Vacancy-assisted platinum migration in ZrB₂ (No. 191) (on Zr's site, paired with a vacancy of Zr) was studied in r2SCAN (remark: not checked against measurements; may not be converged with the cell's size), where its solute-vacancy binding energy (positive if they attract) equals 0.45 eV.
Vacancy-assisted hafnium migration in Ta₂N (No. 162) (on Ta's site, paired with a vacancy of Ta) was studied in PBEsol on r2SCAN geometries (remark: not checked against measurements), where its solute-vacancy binding energy (positive if they attract) equals 0.03 eV.
Vacancy-assisted molybdenum migration in TiSi (No. 62) (on Ti's site, paired with a vacancy of Ti, axes b < c < a) was studied in optB86b-vdW on r2SCAN geometries (remark: not checked against measurements), where its solute-vacancy binding energy (positive if they attract) equals 0.26 eV.
Within r2SCAN, vacancy-assisted indium migration in Ni₂Al₃ (No. 164) (starting from In on Ni's site and a vacancy of Ni, whose lowest pair has In moved to Al's site) (remark: not checked against measurements; the host rearranges differently round the pair and the lone vacancy) is found to have a solute-vacancy binding energy (positive if they attract) of 0.87 eV.
Vacancy-assisted chromium migration in V₂N (No. 162) (on V's site, paired with a vacancy of V) was studied in RPBE on r2SCAN geometries (remark: not checked against measurements), where its solute-vacancy binding energy (positive if they attract) equals 0.14 eV.
Within PBEsol on r2SCAN geometries, Ge migration by the vacancy mechanism in NbC (Fm-3m) (on Nb's site, paired with a vacancy of Nb) (remark: not checked against measurements; the ideal crystal is unstable in this method) is found to have a solute-vacancy binding energy (positive if they attract) of -0.06 eV.
Within optB86b-vdW on r2SCAN geometries, vacancy-assisted cadmium migration in MoP (No. 187) (on Mo's site, paired with a vacancy of Mo) (remark: not checked against measurements; a structure wasn't relaxed in its final electronic state) is found to have a solute-vacancy binding energy (positive if they attract) of 0.30 eV.
Within RPBE on r2SCAN geometries, vacancy-assisted rhodium migration in TaSi₂ (No. 180) (on Ta's site, paired with a vacancy of Ta) (remark: not checked against measurements) is found to have a solute-vacancy binding energy (positive if they attract) of 0.23 eV.
Within optB86b-vdW on r2SCAN geometries, vacancy-assisted antimony migration in MoSi₂ (No. 139) (on Si's site, paired with a vacancy of Si) (remark: not checked against measurements; may not be converged with the cell's size) is found to have a solute-vacancy binding energy (positive if they attract) of 0.91 eV.
Within r2SCAN, vacancy-assisted rhenium migration in RhAl (No. 221) (on Al's site, paired with a vacancy of Al) (remark: not checked against measurements) is found to have a solute-vacancy binding energy (positive if they attract) of 0.07 eV.
Nb migration by the vacancy mechanism in HfC (Fm-3m) (on Hf's site, paired with a vacancy of Hf) was studied in PBEsol on r2SCAN geometries (remark: not checked against measurements), where its solute-vacancy binding energy (positive if they attract) equals 0.23 eV.
Vacancy-assisted lanthanum migration in NbSi₂ (No. 180) (on Si's site, paired with a vacancy of Si) was studied in r2SCAN (remark: not checked against measurements), where its solute-vacancy binding energy (positive if they attract) equals 2.77 eV.
Vacancy-assisted magnesium migration in Pd₂Si (No. 189) (on Pd's site, paired with a vacancy of Pd) was studied in PBEsol on r2SCAN geometries (remark: not checked against measurements), where its solute-vacancy binding energy (positive if they attract) equals 0.09 eV.
Within PBEsol on r2SCAN geometries, vacancy-assisted vanadium migration in AuAl₂ (No. 225) (on Al's site, paired with a vacancy of Al) (remark: not checked against measurements) is found to have a solute-vacancy binding energy (positive if they attract) of 0.34 eV.
Vacancy-assisted silicon migration in HfB₂ (No. 191) (on Hf's site, paired with a vacancy of Hf) was studied in optB86b-vdW on r2SCAN geometries (remark: not checked against measurements; may not be converged with the cell's size), where its solute-vacancy binding energy (positive if they attract) equals 0.99 eV.
Within PBEsol on r2SCAN geometries, vacancy-assisted silicon migration in Ru₂Al₃ (No. 139) (on Al's site, paired with a vacancy of Al) (remark: not checked against measurements) is found to have a solute-vacancy binding energy (positive if they attract) of 0.14 eV.